Computed values

reaction BCl3(PH3)(g) + e⁻ → BCl3(g) + PH3⁺(g) + 2e⁻ by r2SCAN-D4//ωB97X-D3(BJ) (remark: not checked against measurements) → 0 K thermochemical threshold energy 9.92 eV
gas-phase dissociative ionization e⁻ + GaMe2(CF3) → GaMe(CF3) + CH3⁺ + 2 e⁻ by r2SCAN-D4//ωB97X-D3(BJ) (remark: not checked against measurements) → 0 K thermochemical threshold energy 13.17 eV
dissociative electron capture by gaseous FeF2(CO)4 to give FeF(CO)4⁻ and atomic fluorine by r2SCAN-D4//ωB97X-D3(BJ) (remark: not checked against measurements; the double hybrid and the other functionals disagree; a ground state's spin is unsure) → 0 K thermochemical threshold energy 0.63 eV
dissociative attachment of a free electron to an isolated OsI molecule producing Os and I⁻ by B2GP-PLYP-D3(BJ)//ωB97X-D3(BJ) (remark: not checked against measurements; includes a large, rough spin-orbit shift) → 0 K thermochemical threshold energy -0.50 eV